HSE06 hybrid DFT gives a Si3≡Si• dangling bond near the SiO2/Si(001) interface, model 3 (0.8 Å into the Si from interface 2, total charge 0, reaction: Si• + H2O → Si-OH + H) (remark: one path at one site in one model; the bonds that change differ from those named; the released atom ends up bonded, not free; the reactants have a lower arrangement; not checked against measurements) a ΔE_IS vs. DB⁰ + H2O(g) of 0.08 eV. LC-ωPBE predicts that an As dangling bond bonded to three Ga in the HfO2/GaAs(110) interfacial region (1.2 Å into the GaAs from interface 2, the lower (110) face of GaAs against HfO2, total charge 0, reaction: As• + H2O → As-OH + H) (remark: one path at one site in one model; the released atom ends up bonded, not free; an end point may not be fully relaxed; the path dips below its start; not checked against measurements) has a ΔE_IS vs. DB⁰ + H2O(g) of -0.46 eV. LC-ωPBE gives a Ge DB backed by three Ge atoms near the Ge(001)/SiO2 interface (1.1 Å into the Ge from interface 2, total charge 0, reaction: Ge• + H2O → Ge-OH + H) (remark: one path at one site in one model; the released atom ends up bonded, not free; not checked against measurements) a ΔE_IS vs. DB⁰ + H2O(g) of -0.22 eV and an E_FS relative to neutral DB + H2O(g) of 0.76 eV. HISS gives a Ge dangling bond backed by two Si and one Ge near the interface of SiO2 on relaxed Si0.75Ge0.25(001) (1.4 Å into the Si0.75Ge0.25 from interface 1, total charge 0, reaction: Ge• + H2O → Ge-OH + H) (remark: one path at one site in one model; the bonds that change differ from those named; the released atom ends up bonded, not free; not checked against measurements) a ΔE_IS vs. DB⁰ + H2O(g) of 0.21 eV.